Simulation summary

At the rev-vdW-DF2 level, the band of the bend of OH bonded to Si (mixed with the Si-O stretch of OH bonded to Si; motion of the slab's own bonds; the higher in wavenumber of 2 such; 2 modes per cell) at the reacting site before the step O-SiMe3* + HfCl4 → O-HfCl3* + SiMe3Cl (earlier: SiMe3(NMe2) binds at O-H and loses NMe2 as HNMe2) on low-cristobalite SiO2(101) (single-silanol coverage: 4.9 nm⁻²) (cell area 1.6 nm²) (remark: such values missed their lab check in r2SCAN+rVV10) shows an intensity-weighted mean harmonic frequency of 965 cm⁻¹.